Q: What does DFT (r2SCAN) give for the W interstitial (W_i) in ordered Ga0.75Al0.25P in P-43m (an ordered alloy) (remark: the spin is unsure; a lower state may be missing)?
A: The W site-projected magnetic moment inside the PAW augmentation sphere, defect charge +1 is 0.66 μ_B.